Calculated properties

We ran hybrid DFT (HSE06) on S on C's site next to interstitial F in 4H-SiC (P63mc) (in its lowest form at each charge) (remark: not checked against measurements) and found that its defect relaxation volume for q = 0 is 17.5 Å3, its slope of the defect formation energy versus biaxial strain in the (001) plane (tensile positive) for charge state 0 is -451 meV/%, its strain sensitivity of the defect formation energy under [100] uniaxial tensile stress, signed minimum over orientations (q = 0) is -180 meV/% and its strain sensitivity of the defect formation energy under [100] uniaxial tensile stress, signed maximum over orientations (q = 0) is -175 meV/%. When a substitutional Y impurity at the Al site complexed with a substitutional Mg impurity at the Al site in wurtzite AlN (in its lowest form at each charge) is calculated with DD-r²SCAN (remark: not checked against measurements), the defect relaxation volume for q = 0 is 16.4 Å3, the slope of the defect formation energy versus biaxial strain in the (001) plane (tensile positive) for charge state 0 is -454 meV/%, the strain sensitivity of the defect formation energy under [100] uniaxial tensile stress, signed minimum over orientations (q = 0) is -165 meV/% and the strain sensitivity of the defect formation energy under [100] uniaxial tensile stress, signed maximum over orientations (q = 0) is -155 meV/%. We ran DFT (r2SCAN) on a substitutional Zn impurity at the Al site complexed with a substitutional Zn impurity at the Al site in alpha-Al2O3 (R-3c) (in its lowest form at each charge) (remark: not checked against measurements) and found that its relaxation volume at charge -1, Fermi level at the top of the valence band is 9.3 Å3 and its trace of the relaxation volume tensor for q = -1, EF at the CBM is 1.4 Å3. We ran DFT (r2SCAN) on C at a vacancy of Al near Al on Ru's site in Ru2Al3 (I4/mmm) and found that its point-defect relaxation volume from a 245-site supercell calculation is 1.2 Å3, its minimum interatomic distance between the defect atom and Ru is 2.05 Å and its net atomic charge of the C defect atom from Bader analysis is -1.09 e. We ran DFT (r2SCAN) on a substitutional Os impurity at the Sn site in cassiterite (SnO2) (in its lowest form at each charge) (remark: not checked against measurements) and found that its relaxation volume at charge +2, Fermi level at the top of the valence band is -5.0 Å3, its trace of the relaxation volume tensor for q = +2, EF at the CBM is 12.1 Å3, its linear strain dependence of the formation energy under in-plane biaxial tension on (001), defect charge +2, Fermi level pinned at the valence band edge is 142 meV/% and its linear coefficient of E_f(ε) for uniaxial stress in the [100] direction, ε > 0 in tension, charge state +2, εF at the VBM is 28 meV/%. We ran DFT (r2SCAN) on Cd on Ge's site in diamond-cubic Ge (Fd-3m) (in its lowest form at each charge) and found that its relaxation volume at charge -2, Fermi level at the top of the valence band is 12.5 Å3, its trace of the relaxation volume tensor for q = -2, EF at the CBM is -2.4 Å3, its linear strain dependence of the formation energy under in-plane biaxial tension on (001), defect charge -2, Fermi level pinned at the valence band edge is -73 meV/% and its linear coefficient of E_f(ε) for uniaxial stress in the [110] direction, ε > 0 in tension, charge state -2, εF at the VBM is -36 meV/%. We ran DFT (r2SCAN) on Br interstitial migration in OsAl (Pm-3m) (at the highest saddle for diffusion in three dimensions, Br next to 3 Al and 2 Os) (remark: rough, from a coarse k-mesh) and found that its trace of the relaxation volume tensor is 29.7 Å3. When a C self-interstitial complexed with S at a substitutional site in C (Fd-3m) (in its lowest form at each charge) is calculated with DD-r²SCAN, the relaxation volume at charge +2, Fermi level at the top of the valence band is 16.6 Å3, the trace of the relaxation volume tensor for q = +2, EF at the CBM is 18.3 Å3, the min. slope of formation energy vs. (001) biaxial tensile strain across orientational variants of the defect, q = +2, EF = VBM is -1113 meV/%, the biaxial strain coefficient of the defect formation energy ((001) plane, tensile positive), highest value over all orientations, charge state +2, Fermi energy at the valence-band edge is -620 meV/%, the strain derivative of the defect formation energy for uniaxial stress along [110] (tensile strain positive), charge state +2, EF at the VBM, minimum over defect orientations is -610 meV/% and the formation energy change per unit tensile strain under [110] uniaxial stress, highest value over orientations, q = +2, EF at the valence band maximum is -283 meV/%. When a substitutional Pt impurity at the Ga site in cubic GaAs (in its lowest form at each charge) is calculated with DD-r²SCAN (remark: the spin is unsure), the relaxation volume at charge -1, Fermi level at the top of the valence band is -0.2 Å3, the trace of the relaxation volume tensor for q = -1, EF at the CBM is -18.3 Å3, the min. slope of formation energy vs. (001) biaxial tensile strain across orientational variants of the defect, q = -1, EF = VBM is -39 meV/%, the biaxial strain coefficient of the defect formation energy ((001) plane, tensile positive), highest value over all orientations, charge state -1, Fermi energy at the valence-band edge is 21 meV/%, the strain derivative of the defect formation energy for uniaxial stress along [110] (tensile strain positive), charge state -1, EF at the VBM, minimum over defect orientations is -58 meV/% and the formation energy change per unit tensile strain under [110] uniaxial stress, highest value over orientations, q = -1, EF at the valence band maximum is 20 meV/%. We ran DFT (r2SCAN) on a substitutional Au impurity at the Zn site in zinc-blende ZnS (F-43m) (in its lowest form at each charge) (remark: not checked against measurements) and found that its defect relaxation volume for q = 0 is 5.5 Å3, its lowest (most negative or least positive) strain derivative of the formation energy among defect orientations, (001) biaxial tension, q = 0 is -76 meV/%, its (dE_f/dε_∥)_max over orientations, (001) biaxial strain, tension positive, q = 0 is 5 meV/%, its strain sensitivity of the defect formation energy under [110] uniaxial tensile stress, signed minimum over orientations (q = 0) is -49 meV/% and its strain sensitivity of the defect formation energy under [110] uniaxial tensile stress, signed maximum over orientations (q = 0) is 3 meV/%. When Al on Zr's site next to N on O's site in monoclinic ZrO2 (P21/c) (in its lowest form at each charge) is calculated with DD-r²SCAN (remark: not checked against measurements), the relaxation volume at charge +2, Fermi level at the top of the valence band is -2.6 Å3, the trace of the relaxation volume tensor for q = +2, EF at the CBM is -2.0 Å3, the linear strain dependence of the formation energy under in-plane biaxial tension on (001), defect charge +2, Fermi level pinned at the valence band edge is -48 meV/% and the linear coefficient of E_f(ε) for uniaxial stress in the [100] direction, ε > 0 in tension, charge state +2, εF at the VBM is -20 meV/%. When Fe on Ga's site next to Ge on Ga's site in beta-Ga2O3 (C2/m) (in its lowest form at each charge) is calculated with hybrid DFT (HSE06) (remark: the pair may not be bound; not checked against measurements), the relaxation volume at charge +2, Fermi level at the top of the valence band is -1.5 Å3 and the trace of the relaxation volume tensor for q = +2, EF at the CBM is 13.3 Å3. When Hf on La's site next to Hf on La's site in hexagonal La2O3 (P-3m1) (in its lowest form at each charge) is calculated with DFT (r2SCAN) (remark: not checked against measurements), the defect relaxation volume for q = 0 is -6.0 Å3, the slope of the defect formation energy versus biaxial strain in the (001) plane (tensile positive) for charge state 0 is 212 meV/%, the strain sensitivity of the defect formation energy under [100] uniaxial tensile stress, signed minimum over orientations (q = 0) is -47 meV/% and the strain sensitivity of the defect formation energy under [100] uniaxial tensile stress, signed maximum over orientations (q = 0) is 84 meV/%. When a substitutional Si impurity at the In site complexed with a P-on-In antisite defect in zinc-blende InP (in its lowest form at each charge) is calculated with DD-r²SCAN, the relaxation volume at charge +1, Fermi level at the top of the valence band is -24.8 Å3, the trace of the relaxation volume tensor for q = +1, EF at the CBM is -10.8 Å3, the min. slope of formation energy vs. (001) biaxial tensile strain across orientational variants of the defect, q = +1, EF = VBM is 13 meV/%, the biaxial strain coefficient of the defect formation energy ((001) plane, tensile positive), highest value over all orientations, charge state +1, Fermi energy at the valence-band edge is 144 meV/%, the strain derivative of the defect formation energy for uniaxial stress along [110] (tensile strain positive), charge state +1, EF at the VBM, minimum over defect orientations is -85 meV/% and the formation energy change per unit tensile strain under [110] uniaxial stress, highest value over orientations, q = +1, EF at the valence band maximum is 108 meV/%. We ran DD-r²SCAN on a substitutional N impurity at the O site complexed with a substitutional In impurity at the Zn site in wurtzite ZnO (P63mc) (in its lowest form at each charge) (remark: not checked against measurements) and found that its defect relaxation volume for q = 0 is 7.5 Å3, its slope of the defect formation energy versus biaxial strain in the (001) plane (tensile positive) for charge state 0 is -84 meV/% and its strain derivative of the defect formation energy under uniaxial tension along [100], charge state 0 is -23 meV/%. We ran DFT (r2SCAN) on the bound P–vacancy pair, with the vacancy on the Ni site, in Ni3Al (Pm-3m) (P next to 8 Ni and 4 Al) (remark: run without spin, though r2SCAN would give the crystal moments; rough, from a coarse k-mesh) and found that its trace of the relaxation volume tensor is 0.5 Å3. We ran DFT (r2SCAN) on Ga on Hf's site next to Ti on Hf's site in HfZrO4 (Pc) (an ordered alloy, in its lowest form at each charge) (remark: the pair may not be bound; not checked against measurements) and found that its relaxation volume at charge -3, Fermi level at the top of the valence band is 4.4 Å3 and its trace of the relaxation volume tensor for q = -3, EF at the CBM is -1.8 Å3. When B on Be's site next to Li on Be's site in wurtzite BeO (P63mc) (in its lowest form at each charge) is calculated with hybrid DFT (HSE06) (remark: the pair may not be bound; not checked against measurements), the relaxation volume at charge -2, Fermi level at the top of the valence band is 11.4 Å3, the trace of the relaxation volume tensor for q = -2, EF at the CBM is -4.6 Å3, the linear strain dependence of the formation energy under in-plane biaxial tension on (001), defect charge -2, Fermi level pinned at the valence band edge is -408 meV/%, the strain derivative of the defect formation energy for uniaxial stress along [100] (tensile strain positive), charge state -2, EF at the VBM, minimum over defect orientations is -188 meV/% and the formation energy change per unit tensile strain under [100] uniaxial stress, highest value over orientations, q = -2, EF at the valence band maximum is -92 meV/%. We ran DFT (r2SCAN) on P interstitial migration in NbSi2 (P6222) (on the way P takes a site of Si and pushes that atom out, at the highest saddle for diffusion in three dimensions, P next to 4 Si and 4 Nb, host Si displaced off the lattice sites) (remark: rough, from a coarse k-mesh) and found that its trace of the relaxation volume tensor is 14.8 Å3. We ran DFT-PBEsol on a missing O atom complexed with a substitutional C impurity at the O site in hexagonal GeO2 (in the lowest form on its migration path) (remark: a rival form or path lies close; not checked against measurements) and found that its defect relaxation volume for q = 0 is -2.7 Å3. We ran DFT (r2SCAN) on a Mo interstitial defect in c-BN (in the lowest form on its migration path) (remark: a rival form or path lies close; not checked against measurements) and found that its relaxation volume at charge +2, Fermi level at the top of the valence band is 24.8 Å3 and its trace of the relaxation volume tensor for q = +2, EF at the CBM is 25.9 Å3. When Sr on La's site in rhombohedral LaAlO3 (R-3c) (in its lowest form at each charge) is calculated with DD-r²SCAN (remark: rough, as the host's stress is far from linear; not checked against measurements), the defect relaxation volume for q = 0 is 0.7 Å3. When C on N's site next to Mg on Si's site in β-Si3N4 (P63/m) (in its lowest form at each charge) is calculated with DD-r²SCAN (remark: the pair may not be bound; not checked against measurements), the relaxation volume at charge -2, Fermi level at the top of the valence band is 13.3 Å3 and the trace of the relaxation volume tensor for q = -2, EF at the CBM is 8.8 Å3. We ran DFT (r2SCAN) on Mg on Hf's site next to Nb on Hf's site in monoclinic HfO2 (P21/c) (in its lowest form at each charge) (remark: not checked against measurements) and found that its relaxation volume at charge -2, Fermi level at the top of the valence band is 1.8 Å3 and its trace of the relaxation volume tensor for q = -2, EF at the CBM is 0.1 Å3.